Computed values

Within DFT-HSE06, AuTlI₂ in Pnnm is found to have a net moment of 0.00 μB per atom. Within DFT-r2SCAN, BaLu2MgO5 in Immm is found to have a net moment of 0.00 μB per atom. Within DFT-r2SCAN, PdK₂S₂ in Immm is found to have a net moment of 0.00 μB per atom. Within DFT (LDA), Al₂Be₃Si₅C₈ in P3m1 is found to have a net moment of 0.00 μB per atom. Within rev-vdW-DF2, LiIO4 in P2/c is found to have a net moment of 0.00 μB per atom. SrMnSi2O6 in I4/m was studied in r2SCAN+U, where its net moment equals 0.00 μB per atom. Within DFT-r2SCAN, PtRa in Fm3̄m is found to have a net moment of 0.00 μB per atom. Within r2SCAN+U, NiTlCl₃ in Pm3̄m is found to have a net moment of 0.00 μB per atom.